Calculated properties

PET-OMAD-S (machine-learned potential) run on MgAuSb (F-43m, No. 216), +2% isotropic strain within the (001) plane finished: lowest zone-center optical phonon frequency (negative if imaginary) = 115.8 cm-1
PET-OMat-S (machine-learned potential) run on Ca2PH (P4/nmm) finished: lowest zone-center optical phonon frequency (negative if imaginary) = 88.40 cm-1
PET-OMAD-S (machine-learned potential) run on Sr3Ag2Zn2Sb4 (P-3m1, No. 164) finished: lowest zone-center optical phonon frequency (negative if imaginary) = 30.27 cm-1
PBEsol run on ordered GaP0.5As0.5 (P-4m2, No. 115) finished: lowest zone-center optical phonon frequency (negative if imaginary) = 70.09 cm-1
HSE06 run on TiTaWCo (F-43m, No. 216) finished: lowest zone-center optical phonon frequency (negative if imaginary) = 179.8 cm-1
MACE-MPA-0 (machine-learned potential) run on Ta3Cr4 (I4/mmm, No. 139) finished: lowest zone-center optical phonon frequency (negative if imaginary) = 59.81 cm-1
PBEsol run on Os4O5 (Cmcm) finished: lowest zone-center optical phonon frequency (negative if imaginary) = 30.11 cm-1
PET-MAD-S 1.6 (machine-learned potential) run on MgHfPd2 (Cmmm, No. 65) finished: lowest zone-center optical phonon frequency (negative if imaginary) = 55.66 cm-1